{"compound": "the Σ11 (113)[1-10] symmetric tilt grain boundary in bcc W", "method": "DFT (r2SCAN)", "minimum W-W distance [angstrom]": 2.53}